DFT results

short-circuited metal-insulator-metal stack (metal: Mo(110), insulator: wurtzite Al0.67Sc0.33N(0001)), 8 cation planes thick, ordered alloy with zigzag chains of the rarer cation, bcc Mo strained to fit the film, single domain, with Ti in place of the metal of the electrode's first plane at its top interface, polarized away from the top interface, planes counted from the interface that the polarization points away from
functional: r2SCAN+rVV10
remark: not checked against measurements
out-of-plane polar cation–anion displacement in cation layer 7: 0.53 Å
out-of-plane polar cation–anion displacement in cation layer 8: 0.56 Å